{"formula": "NbKS2 (0001) surface", "sg": "P63/mmc, no. 194", "xc": "r²SCAN", "remark": "may be polar", "γ_surf [J/m^2]": 1.17}
{"formula": "Zn4Li3SbS8 (112) surface", "sg": "P-4, no. 81", "xc": "r²SCAN", "γ_surf [J/m^2]": 0.51}
{"formula": "Al4Zn (0001) surface", "sg": "R-3m, no. 166", "case": "terminated at a different atomic plane", "xc": "r²SCAN", "γ_surf [J/m^2]": 0.95}
{"formula": "BiTi2Sb3 (111) surface", "sg": "Fmm2, no. 42", "xc": "r²SCAN", "γ_surf [J/m^2]": 0.85}